First-principles data

With PBEsol, we obtain for a substitutional Cr impurity at the W site in tetragonal Cu₂Pd₃W in #123 (substituted fraction x = 1/4) (remark: doubtful) a total magnetization of the cell of 1.553 μ_B. Calculations on a neutral Co interstitial in 4H-SiC in P63mc (72-atom cell) with LDA yield a total magnetization of the cell of 1 μ_B and a largest on-site spin moment of 0.561 μ_B. Calculations on Ni substituting for Si in Mg2SiO4 in P-3m1 (1 in 6) with r2SCAN+rVV10 yield a total magnetization of the cell of 4 μ_B and a largest on-site spin moment of 1.964 μ_B. Calculations on a substitutional Al impurity at the Zn site in orthorhombic ordered Mg₀.₅Zn₀.₅S in #31 (substituted fraction x = 1/16) with LDA (remark: doubtful) yield a total magnetization of the cell of 0.014 μ_B and a largest on-site spin moment of 0.002 μ_B. With LDA, we obtain for a substitutional Ti impurity at the In site in tetragonal InCd₂AgS₄ in #121 (substituted fraction x = 1/5) (remark: doubtful: the moment doesn't fit the electron count, so bands are partly filled on this k-mesh) a total magnetization of the cell of 0.750 μ_B and a largest on-site spin moment of 0.760 μ_B. Calculations on a substitutional In impurity at the Si site in orthorhombic UBaSi₂O₈ in #63 (substituted fraction x = 1/4) with PBEsol yield a total magnetization of the cell of 0.953 μ_B and a largest on-site spin moment of 0.160 μ_B. Calculations on a neutral Al-on-Zn antisite in Zn2CrAl3O8 in R-3m (28-atom cell) with LDA yield a total magnetization of the cell of 6.907 μ_B and a largest on-site spin moment of 3.503 μ_B. Calculations on a substitutional Na impurity at the Sn site in tetragonal rutile SnO₂ (12.5% Na doping) with LDA (remark: doubtful) yield a total magnetization of the cell of 0.002 μ_B and a largest on-site spin moment of 0.000 μ_B. With r2SCAN+D3(BJ)-ATM, we obtain for a neutral O vacancy in tetragonal IrBa₂O₄ in #123 (28 atoms/cell) (remark: not the ground state) a total magnetization of the cell of 8 μ_B and a largest on-site spin moment of 1.341 μ_B. With PBEsol, we obtain for a neutral Ni-on-As antisite defect in orthorhombic NiRb₂As₂ in #63 (30 atoms/cell) a total magnetization of the cell of 1 μ_B and a largest on-site spin moment of 0.254 μ_B. With r2SCAN, we obtain for a neutral Pd vacancy (site 2 of 5) in VPd14Ga in P4/mmm (32-atom cell) (remark: doubtful) a total magnetization of the cell of 1.559 μ_B. Calculations on a substitutional Se impurity at the N site in rhombohedral MgCN₂ in #166 (substituted fraction x = 1/32) with vdW-DF2 yield a total magnetization of the cell of 1 μ_B and a largest on-site spin moment of 0.261 μ_B. Calculations on a substitutional Sb impurity at the Mg site in sodalite-type Mg₄P₆N₁₂S (substituted fraction x = 1/8) with r2SCAN yield a total magnetization of the cell of 1 μ_B and a largest on-site spin moment of 0.282 μ_B. With PBEsol, we obtain for a substitutional Zn impurity at the Ni site (next to 1 Cr and 11 Ni) in tetragonal Ni₈Cr in #139 (substituted fraction x = 1/24) (remark: doubtful) a total magnetization of the cell of 0.974 μ_B. With vdW-DF2, we obtain for a substitutional H impurity at the O site in trigonal ZrCaTeO₆ in #149 (substituted fraction x = 1/18) a total magnetization of the cell of 0.994 μ_B and a largest on-site spin moment of 0.189 μ_B. Calculations on a substitutional Ni impurity at the Fe site in epsilon-FeSi in #198 (substituted fraction x = 1/16) with WC yield a total magnetization of the cell of 1.929 μ_B and a largest on-site spin moment of 0.302 μ_B. With PBEsol, we obtain for a neutral In vacancy (site 2 of 5) in In5GaP5Sb in Pmm2 (24-atom cell) (remark: doubtful) a total magnetization of the cell of 0.250 μ_B and a largest on-site spin moment of 0.029 μ_B. With r2SCAN, we obtain for a neutral K vacancy in rhombohedral Na₂KAsI₆ in #146 (40 atoms/cell) a total magnetization of the cell of 1 μ_B and a largest on-site spin moment of 0.092 μ_B. With PBEsol, we obtain for a neutral In-on-As antisite defect (site 4 of 8) in monoclinic ordered In₀.₇₅Al₀.₂₅As in #8 (48 atoms/cell) (remark: doubtful: it relaxed to a cell whose proportions differ from the given one's by over 8%) a total magnetization of the cell of 0.451 μ_B and a largest on-site spin moment of 0.057 μ_B. Calculations on Ir substituting for Al in chalcopyrite CuAlSe2 in I-42d (1 in 10) with LDA (remark: doubtful) yield a total magnetization of the cell of 0.214 μ_B and a largest on-site spin moment of 0.094 μ_B. With LDA, we obtain for a neutral Ac vacancy in tetragonal Ac₂MgO₄ in #139 (35 atoms/cell) (remark: doubtful: the moment doesn't fit the electron count, so bands are partly filled on this k-mesh) a total magnetization of the cell of 2.071 μ_B and a largest on-site spin moment of 0.190 μ_B. With r2SCAN, we obtain for tetragonal RuIn₇Sb₈ in #115 (far configuration) (remark: doubtful) a total magnetization of the cell of 0.500 μ_B, a largest on-site spin moment of 0.135 μ_B and a binding energy E_b of the defect pair (negative for attraction) of -0.089 eV. Calculations on a substitutional P impurity at the O site in hexagonal AlBaBO₃F₂ in #190 (substituted fraction x = 1/18) with PBEsol yield a total magnetization of the cell of 1 μ_B and a largest on-site spin moment of 0.265 μ_B. Calculations on a neutral B vacancy (site 2 of 2) in NpB6 in P4/mmm (28-atom cell) with r2SCAN (remark: doubtful) yield a total magnetization of the cell of 0.184 μ_B and a largest on-site spin moment of 3.754 μ_B.